(0001)-oriented α-Al<sub>2</sub>O<sub>3</sub> with its surface hydroxylated to 15.3 bridging OH per nm², Al atom (bonded to 4 Cl) of intact adsorbed Al2Cl6, adsorbed at an areal density of 0.73/nm² by r²SCAN ΔSCF on r²SCAN+rVV10 geometries (remark: its lab check passed, but had no case like this; partly dissociated, with a bond stretched by over 18%; its calibration, in a metal, may not carry over) => Al 2p3/2 binding energy (referenced to the vacuum level of the adsorbate-free surface, calibrated to one measured line) 78.75 eV
clean Al(111), surface Al atom (bonded to 8 Al, and to O of the adsorbate; level with the adsorbate-free surface's top heavy atom) beside reacted W(CO)6 (split into C6O5W (on Al) and O (on Al)), adsorbed at an areal density of 0.91/nm² by RPBE ΔSCF on r²SCAN+rVV10 geometries (remark: its lab check passed, but had no case like this; other products may be lower) => BE(Al 2p3/2) relative to the Fermi edge with single-line experimental calibration 73.09 eV, Al 2p3/2 CLS relative to the substrate component 0.45 eV